DFT results

r²SCAN predicts that ScCuGe (P-62m) (r2SCAN structure) has a product of bulk resistivity and electron mean free path for current along a, with constant mean free path of 82.9 ×10⁻¹⁶ Ω m², a c-axis ρ₀λ figure of merit in the constant-mean-free-path approximation of 33.7 ×10⁻¹⁶ Ω m² and a resistivity × mean free path (constant MFP, based on direction-averaged conductivity) of 55.8 ×10⁻¹⁶ Ω m².